Simulation summary

Within GGA-PBE, monoclinic Co1 Ir2 Pd1 Si4 (Pm) (at 12 GPa) is found to have a lattice constant a of 5.369 Å, a lattice constant b of 3.229 Å, a lattice constant c of 6.110 Å, a density of 10.38 g/cm³, a mean distance to the nearest neighbour of 2.339 Å and a mean distance from the Pd site to its 6 nearest neighbours of 2.461 Å.
monoclinic Cu3 Ge1 O4 (Cm) was studied in rVV10, where its formation energy equals -0.71 eV/atom.
A sheet of Cd2AsI (on the lattice of Cd2AsBr) was studied in GGA-PBE, where its computed band gap equals 0.25 eV.
Within HSE, trigonal Se2 Zr1 (P-3m1) (-4.5% uniaxial strain along [11-20], other dimensions held) (remark: doubtful: so small a gap may close between the k-points) is found to have a computed band gap of 0.05 eV. Measurements on unstrained Se2 Zr1 (1T, P-3m1) find a band gap of 1.1 eV.
Within revTPSS, monoclinic Ge3 Ni2 Pt2 Si1 (Pm) is found to have a volume of 14.3 Å³/atom.
Within MACE-MPA-0 (machine-learned potential), trigonal Be5 Cd3 Hg3 S12 Zn1 (P31m) (-4.5% biaxial strain in the (0001) plane) is found to have an energy relative to the unstrained cell of 26.53 meV/atom and a mean in-plane stress, positive in tension of -4.897 GPa.
Within GGA-PBEsol, Fe3PdNi2 (C2/m) (+2% biaxial strain in the (001) plane, other dimensions held) is found to have a computed band gap of 0.00 eV.
Within MACE-MPA-0 (machine-learned potential), CrMn2Se3 (C2/m) is found to have a lowest optical phonon at the zone centre (negative if imaginary) of 51.51 cm⁻¹.
cubic Al3 Ga1 N4 (P-43m) (-1% biaxial strain in the (001) plane) was studied in GGA-PBEsol, where its static dielectric constant equals 8.8.
Within Stillinger-Weber (force field), tetragonal Cd1 Se2 Te2 Zn3 (P-4m2) is found to have a lowest optical phonon at the zone centre (negative if imaginary) of 56.83 cm⁻¹.
wurtzite CdTe was studied in PW91, where its elastic constant C33 equals 64.68 GPa, its elastic constant C44 equals 11.33 GPa, its Poisson's ratio (Hill average) equals 0.334, its longitudinal speed of sound in a polycrystal equals 3.117 km/s, its transverse speed of sound in a polycrystal equals 1.556 km/s and its elastic Debye temperature equals 157.8 K. When CdTe (F-43m) is measured, the Debye temperature is 160 K (calorimetric, limit T to 0 K). When CdTe (zincblende, F-43m) is measured, the Poisson's ratio is 0.41, the longitudinal speed of sound is 3.35 km/s and the transverse speed of sound is 1.7 km/s (300 K).
Within MACE-MPA-0 (machine-learned potential), tetragonal Co1 Fe2 Ni1 (I4/mmm) (remark: without LO-TO splitting) is found to have a highest zone-center phonon of 223 cm-1.
Within EAM (force field), tetragonal Co1 Fe2 Pd2 (I4mm) is found to have a shear modulus (Hill average) of 47.55 GPa, a Young's modulus (Hill average) of 131.1 GPa, an elastic constant C11 of 219.8 GPa, an elastic constant C12 of 156.2 GPa, an elastic constant C13 of 172.3 GPa and an elastic constant C33 of 184.1 GPa.
orthorhombic Pd1 Te2 (Pbca) was studied in PET-MAD-S 1.6 (machine-learned potential) (remark: doubtful: it includes the strain energy of another functional's geometry), where its formation energy equals -0.28 eV/atom. In experiments on Pd1 Te2 (P-3m1), the formation enthalpy is -75.75 kJ/mol (298.15 K, solution calorimetry).
Within PET-OMAD-S (machine-learned potential), tetragonal Pb2 Se1 Te1 (P-4m2) is found to have a volume of 42.3 Å³/atom.
Within GGA-PBEsol, Pt3PdSi2 (Amm2) (+2% biaxial strain in the (010) plane) is found to have a lattice constant a of 7.311 Å, a lattice constant b of 10.84 Å, a lattice constant c of 6.560 Å, a density of 14.33 g/cm³, a mean distance to the nearest neighbour of 2.418 Å and a shortest distance from Pd to its first shell of neighbours of 2.488 Å.